## a-InGaZnO4 cooled at a rate of 270 × 10¹² K/s, O atom (bonded to 1 In, 2 Ga and 1 Zn at 1.91 to 2.25 Å), quenched, defect-free, sample ID 5
LAK on r2SCAN geometries results
remark: such values missed their lab check; a learned potential made the glass; the sign means little, as η is near 1
¹⁷O quadrupolar coupling constant C_Q: -2.16 MHz